| Compound | Space group | Theory | Result |
|---|---|---|---|
| BaCuCrS3 | Cmcm | r²SCAN | electron density of states mass 1.7 m_e; effective density of conduction states at 300 K 5.4e+19 per cm³; distance to the next conduction band of its spin 0.36 eV; distance to the conduction bottom of the other spin 0.81 eV; hole mass 0.97 m_e; hole density of states mass 1.0 m_e |
| Sn$_{2}$Ga$_{2}$Ag$_{3}$ | P-1 | r²SCAN | states at the Fermi level 0.33 per eV per atom |
| NbYO$_{4}$ | C2/m | r²SCAN | nearest neighbours (Nb–O) 1.81 Å; nearest neighbours (Y–O) 2.17 Å |
| MoW | P2$_{1}$/m | r²SCAN | permittivity at 633 nm (ε1) 5.1; permittivity at 633 nm (ε2) 29 |